Computed values

With HISS, we obtain for a thin film exposing the (110) face of HfTiMnRh (≈9 Å thick, Mn → Re substitution at the outermost Mn sites) a work function Φ of 4.71 eV.

With PBEsol, we obtain for KNa4I5 (Immm) a min. optical phonon freq. at Γ (imag. as negative) of 31.37 cm⁻¹.

With r2SCAN, we obtain for the La$_{2}$Cu$_{2}$O$_{5}$(100) surface (#55) (thickness t = 8.1 Å) a work function Φ of 3.39 eV.

Calculations on a sheet of Cu2MoSe4 (P-42m) (1 layer) with HSE06 yield a theoretical energy band gap of 1.67 eV.

Calculations on the AgSn$_{5}$(010) surface (#65) (thickness t = 22.0 Å) with PBEsol (remark: doubtful) yield a near-Fermi-level density of states (DOS, window half-width ≈ 0.2 eV) of 0.516 states/eV per atom.

With r2SCAN, we obtain for the Ca$_{2}$VO$_{4}$(010) surface (#55) (thickness t = 13.7 Å) a magnetic moment per atom of 0.14 Bohr magnetons per atom.

With r2SCAN, we obtain for Cr at the Pt position (CrPt) in ZrPtSe$_{2}$Te$_{2}$ (#164) (1 of 4 replaced) a near-Fermi-level density of states (DOS, window half-width ≈ 0.4 eV) of 0.288 states/eV per atom, a spin polarization near E$_{F}$ of 7.40 %, a total spin moment m$_{s}$ of the cell of 2.705 μB and a largest atomic spin magnetic moment of 3.075 μB.

With r2SCAN, we obtain for Zn at the Au position (ZnAu) (12-fold site) in Au$_{7}$Cu$_{2}$ (#189) (1 of 21 replaced) a lattice parameter a of 7.716 Å, a c of 2.841 Å, a mean distance between the dopant and its 12 nearest neighbours of 2.816 Å and a volumetric strain based on volume per atom of -0.795 %.

Calculations on As at the P position (AsP) in Nb$_{4}$InC$_{2}$P (#187) (1 of 4 replaced) with PBEsol yield an energy of substitution of 0.78 eV.

Calculations on Ge at the C position (GeC) in Y$_{2}$CBr$_{2}$ (#166) (1 of 7 replaced) with r2SCAN (remark: doubtful: it includes the strain energy of another functional's geometry) yield an energy of substitution of 0.15 eV.

With HSE06, we obtain for MgAl$_{2}$Se$_{3}$S (#8) a cell volume per atom of 24.4 Å^3/atom.

Calculations on Fe$_{5}$Ag$_{2}$Pt$_{2}$Ni (#25) with GAM yield a magnetic moment per atom of 1.65 Bohr magnetons per atom.

With HSE06+D3(BJ), we obtain for a neutral Se-on-S antisite defect (SeS) (site 8 of 8) in ordered HfS$_{1.6}$Se$_{0.4}$ (#156) (supercell size: 45 atoms, reference: pure elements) (remark: doubtful: it includes the strain energy of another functional's geometry) an E$_{form}$ of 0.49 eV.

With LDA, we obtain for Ti$_{6}$Ga$_{2}$N (#123) a near-Fermi-level density of states (DOS, window half-width ≈ 0.4 eV) of 1.092 states/eV per atom.

With r2SCAN, we obtain for the V$_{3}$Mn$_{2}$Fe(101) surface (#123) (thickness t = 10.8 Å) (remark: doubtful) a near-Fermi-level density of states (DOS, window half-width ≈ 0.2 eV) of 0.563 states/eV per atom, a spin polarization near E$_{F}$ of -9.90 % and a largest atomic spin magnetic moment of 3.911 μB.

Measurements on Ga2O3 (C2/m) find a = 4.982, c = 13.433 Å (298 K, on the paper's own axes). With HSE06, we obtain for β-Ga2O3 (C2/m) a lattice parameter a of 12.28 Å, a lattice constant b of 3.042 Å and a c of 5.808 Å.

Calculations on V$_{4}$MnIr$_{5}$ (#123) with PBEsol+DMFT yield a largest paramagnetic-state d-shell local moment at long times of 1.831 μB and an instantaneous d-shell moment (maximum over sites) of 2.655 μB.

With PBEsol, we obtain for the γ-zirconium monohydride(101) surface (thickness t = 8.1 Å) a theoretical energy band gap of 0.00 eV.

Calculations on ScMnF$_{5}$ (#15) with HSE06 yield a theoretical largest energy gap near the Fermi level of 5.551 eV, a theoretical energy separation between the highest filled and lowest empty states of 5.551 eV and a largest atomic spin magnetic moment of 4.383 μB.

Calculations on La$_{5}$AgIn$_{4}$ (#123) with r2SCAN yield a near-Fermi-level density of states (DOS, window half-width ≈ 0.2 eV) of 0.769 states/eV per atom.

Calculations on a neutral missing Te atom (VTe) (site 3 of 6) in Mg$_{3}$Cd$_{2}$HgTe$_{6}$ (#8) (supercell size: 36 atoms, reference: pure elements) with HSE06 yield an E$_{form}$ of 2.16 eV.

With PBEsol, we obtain for a neutral missing Ta atom (VTa) in TaRu$_{5}$ (#15) (36-atom host supercell) a near-Fermi-level density of states (DOS, window half-width ≈ 0.4 eV) of 1.032 states/eV per atom.

Calculations on Si at the Ge position (SiGe) in Mn$_{2}$CoGe (#216) (1 of 8 replaced) with r2SCAN (remark: doubtful: the run may have ended in a false, metastable or unconverged electronic or spin state) yield an energy of substitution of -0.41 eV.

Calculations on Sn$_{2}$Si$_{4}$CGe$_{5}$ (#146) with rVV10 yield a near-Fermi-level density of states (DOS, window half-width ≈ 0.4 eV) of 0.148 states/eV per atom.

With HSE12s, we obtain for the BaIrPdO$_{6}$(11$\bar{2}$0) surface (#149) (thickness t = 7.8 Å) a largest atomic spin magnetic moment of 0.785 μB.

With MS2, we obtain for Si substituting for As (site 3 of 4) in Hf2Zr2Ni3As8 (P-4m2) (12.5% Si) a near-Fermi-level density of states (DOS, window half-width ≈ 0.4 eV) of 0.461 states/eV per atom.

With r2SCAN+D3(BJ), we obtain for a neutral missing Br atom ($\mathrm{Va_{Br}}$) in Rb$_{2}$VCl$_{5}$Br (#107) (36-atom host supercell) a spin polarization near E$_{F}$ of 99.91 % and a total spin moment m$_{s}$ of the cell of 5 μB.

Calculations on the Pb$_{5}$HgTe$_{6}$(010) surface (#12) (thickness t = 20.3 Å) with PBEsol yield a surface energy σ of 0.32 J/m^2.

With SG4, we obtain for the WRu$_{3}$CoSi$_{5}$(110) surface (#99) (thickness t = 4.1 Å) a theoretical energy band gap of 0.00 eV.

Calculations on a neutral O interstitial in rock-salt TaC (Fm-3m) (32-atom cell) with r2SCAN yield a near-Fermi-level density of states (DOS, window half-width ≈ 0.4 eV) of 0.280 states/eV per atom.

With HSE06, we obtain for the (11-20) surface of Ba2AuCu (R3m) (9.1 Å film) (remark: doubtful: it includes the strain energy of another functional's geometry) a surface energy σ of 0.47 J/m^2.

With PBEsol, we obtain for the PbSnTe$_{2}$(11$\bar{2}$0) surface (#166) (thickness t = 4.5 Å) a surface energy σ of 0.26 J/m^2.